First-principles data

When gaseous Rh(Me-amd)(C2H4)2 (name: (N,N'-dimethylacetamidinato)bis(ethylene)rhodium) is calculated with ωB97M-V without VV10//ωB97X-D3(BJ) (remark: not checked against measurements), the mean static electronic polarisability is 22.5 Å^3. When thermal atomic layer deposition of Ru on Ru(0001) using [RuCl2(CO)3]2, HI and H2, pulsed in that order (doses: 10 Pa for 2 s then 100 Pa for 10 s then 100 Pa for 10 s, with 5 s purges) is calculated with a mean-field microkinetic model on RPBE//rev-vdW-DF2 (worse than guessing on published processes) (remark: this model missed its lab check; the model has no sink for the precursor's carbon, so any that stays limits growth; self-limited growth), the net Ru GPC at 100 °C is 0.33 atoms/nm², the net Ru GPC at 200 °C is 1.2 atoms/nm² and the net Ru GPC at 300 °C is 1.7 atoms/nm². When the reaction Ni(CH3N(CH3)CH2CHN(CH3)CH3)* → Ni* + CH3N(CH3)CH2CHN(CH3)CH3* on Ni-terminated δ-Ni2Si(100) (axes b < a < c) is calculated with harmonic transition-state theory on optB88-vdW//rev-vdW-DF2 (remark: the same calculation in rev-vdW-DF2 missed its lab check on barriers), the log10 of the rate constant of the forward reaction in s⁻¹ at 200 °C is 6.0, the log10 of the rate constant of the forward reaction in s⁻¹ at 300 °C is 7.3, the log10 of the rate constant of the forward reaction in s⁻¹ at 400 °C is 8.2 and the log10 of the reverse rate constant in s⁻¹ at 300 °C, per site at unit coverages is 8.3. When sulfur adsorption system on fcc copper (111) with one adsorbed atom per cell (cell cross-section parallel to the surface: 89 Å²) is calculated with DFT-r2SCAN (remark: not checked against measurements), the share of surface-reflected electrons that conserve k∥ is 0.55 and the interband reflection probability of electrons is 0.00. We ran DFT-r2SCAN on an O atom (bonded to 1 Ga and 3 Zn; to 1 Ga and 2 Zn without the defect; 3.05 Å from the defect) at interstitial H (charge -1; as H on metal; nearest metals Zn at 1.6 Å, Zn at 1.7 Å, Zn at 2.9 Å, Ga at 3.0 Å and Zn at 3.2 Å) in amorphous Ga-Zn mixed oxide with a molar Ga-to-Zn ratio of 1:2 (remark: such values missed their lab check; a learned potential made the glass; usually not the lowest form at this charge) and found that its NQCC C_Q for ¹⁷O is 3.02 MHz and its electric field gradient asymmetry parameter is 0.60. We ran HSE06-D3(BJ)//r2SCAN+rVV10 on the reaction O-H* + MoCp2H2 → O-MoH(C5H5)2* + H2 (MoCp2H2 = bis(cyclopentadienyl)dihydridomolybdenum) at a full inhibitor layer of (dimethylamino)trimethylsilane (bound by SiMe3(NMe2) + H* → SiC3H9* + C2H7N; 2.8 per nm²), less one molecule per cell, on amorphous SiO2 with 4.1 OH per 100 Å² of surface (surface cell area 1.45 nm²) (remark: not checked against measurements; a spectator ligand has slipped on or left its metal; one patch of a glass that a learned potential made; the slab has a lower form) and found that its apparent activation energy relative to the separated reactants is 1.88 eV, its activation barrier from the adsorbed state is 2.69 eV and its increase in TS energy caused by the inhibitor, relative to the uninhibited surface, each at its best site is 1.63 eV. We ran ωB97M-V/SMD//B3LYP-D4 on the first transition state in the aqueous cleavage of the B-N bond of B(OH)2-NHBH2 (a cluster model of boron nitride) by acid hydrolysis with H3O⁺ (3 further explicit waters, etchant at 1 mol/L, associative path; at this point: B-O forms) and found that its Wiberg bond index (WBI) for the B-N bond to the departing group is 0.88, its central B atomic charge (IAO) is 0.89 e, its q_IAO(leaving N) is -0.81 e and its Wiberg index for the partially formed B-O bond is 0.31. When a single Mo adatom on the Mo_0.75Zr_0.25 surface alloy on Mo(110) (alloyed in the top layer only) is calculated with r2SCAN+rVV10 (remark: the added element's arrangement is assumed), the nearest-neighbour distance to Mo at the saddle point for the most facile hop is 2.20 angstrom, the adatom z coordinate at the saddle point of the easiest hop, with the clean surface's topmost atom at z = 0 is 1.64 angstrom, the Bader charge at the transition state of the lowest-barrier hop is -0.24 e and the abs(m_s) of the adatom from Hirshfeld partitioning, saddle point of the lowest-barrier hop is 0.67 Bohr magnetons. We ran r2SCAN with semicore states on an O atom (bonded to 4 In at 2.18 to 2.30 Å) in amorphous In-Ga oxide (In:Ga = 1:1) (defect-free, quenched sample 4) (remark: such values missed their lab check; a learned potential made the glass) and found that its NQCC C_Q for ¹⁷O is 4.44 MHz. We ran ωB97M-V//ωB97X-D3(BJ) on the gas-phase dissociation SnCl2(NEt2)⁺ (in loosely held pieces) → SnCl(NEt2)⁺ + Cl (remark: not checked against measurements) and found that its ΔE_diss(0 K) is 3.89 eV. When an interstitial silicon atom in w-AlN (atoms exchanged with reservoirs of the pure elements) is calculated with DFT-HSE06 (remark: a lower state may be missing; not checked against measurements), the E_form (E_F at midgap) is 7.71 eV, the q minimizing the formation energy E_f(q) at E_F = E_g/2 above the VBM is 2 e, the ΔE_f(q = +2) with the Fermi energy at the VBM is 2.11 eV, the ΔE_f(q = 0) with the Fermi energy at the VBM is 9.60 eV, the ΔE_f(q = -1) with the Fermi energy at the VBM is 13.56 eV and the ΔE_f(q = -2) with the Fermi energy at the VBM is 18.21 eV. We ran DD-PBE0 on low-density amorphous InGaZnO4 (5.53 g/cm³) with one O atom replaced by F (remark: a learned potential made the glass; not checked against measurements) and found that its standard deviation across sites of the reaction energy ΔE for V_O (q = 0) + ½F2 → filled vacancy (q = +1) at E_F = E_CBM is 0.33 eV and its standard deviation across sites of the reaction energy ΔE for V_O (q = +2) + ½F2 → filled vacancy (q = +1) at E_F = E_CBM is 0.45 eV.